Simulation summary

With r2SCAN+rVV10, we obtain for trigonal In2CrTe4 (P-3m1) a centroid of the occupied Te 5s PDOS (EF = 0) of -12.03 eV, a tellurium 5p occupation number per atom of 4.4 and a centroid of the occupied Te 5p PDOS (EF = 0) of -3.51 eV.
With HSE06, we obtain for C22H12S2 (P1) a computed smallest direct gap of 1.95 eV and a computed band gap in the presence of spin-orbit coupling of 1.88 eV.
With r2SCAN, we obtain for orthorhombic Ni2CuIn (Pmmn) a reflectance (λ = 450 nm) of 50 %, a reflectance (λ = 550 nm) of 55 %, a reflectance (λ = 633 nm) of 58 % and a reflectance (λ = 650 nm) of 59 %.
Calculations on SrLaAg2 (P4/mmm) with r2SCAN yield a Sr-4d N(EF) per eV per Sr atom of 0.72, a La-5d N(EF) per eV per La atom of 1.22, a La-4f N(EF) per eV per La atom of 0.14 and an Ag-4d N(EF) per eV per Ag atom of 0.059.